Calculated properties

HSE06 predicts that the strontium silver selenide SrAg₂Se₂ [P3̄m1] has a formation energy per atom of -1.03 eV/atom.

LDA gives the zinc silicide Zn₃Si [Cmmm] a formation energy per atom of 0.16 eV/atom.

PBEsol gives Co2Al2Ge [P-3m1] a formation energy per atom of -0.45 eV/atom.

PBEsol predicts that the Ni-Cu-Al compound Ni₂CuAl₅ [Pm] has a formation energy per atom of -0.31 eV/atom.

SevenNet-0 (machine-learned potential) predicts that CaAsO₂Cl [P2₁/m] has a formation energy per atom of -2.05 eV/atom.

HSE06 gives the La-Ag-Al compound La₂AgAl₇ [P4mm] a formation energy per atom of -0.46 eV/atom.

PBEsol predicts that cadmium germanium phosphide chalcopyrite has a formation energy per atom of -0.09 eV/atom. Measurements on it find a formation enthalpy of -97.2 kJ/mol, or -0.252 eV/atom.

PET-MAD-S 1.6+D3(BJ) (machine-learned potential) gives MgZn₂CdTeSSe₂ [Pm] a formation energy per atom of -0.90 eV/atom.